Computed values

| Crystal | Symmetry | System | Theory | Result |
|---|---|---|---|---|
| Al6P3As2Sb | P3m1 | - | PET-OMAD-S (machine-learned potential) | softest optical mode frequency at q = 0 (negative if unstable) 41.64 cm-1 |
| Mn5S8 | C2/m | - | PBEsol | ΔE_f -0.6 eV per atom |
| Al3As2Sb | P3m1, #156 | - | PBEsol | ΔE_f -0.3 eV per atom |
| PtMo | P-3m1, #164 | lattice parameters set to MoRu values | PW91 | density of states within about 0.2 eV of the Fermi energy 1.101 states/eV per atom |